## Cl-terminated Si0.5Ge0.5(100)-(2×1) (one Cl per dimer atom), one impact of a neutral 50 eV Ar atom, incident at 75° from the normal, on a line that passes 1.96 Å from Cl 2.0 Å above the top and 1.78 Å from Cl 1.9 Å above the top, slab at 0 K
r2SCAN molecular dynamics results
remark: not checked against measurements; one trajectory, not a mean
polar exit angle θf of scattered Ar, measured from the normal: 78 °
angular deflection of the scattered argon from its initial direction: 27 °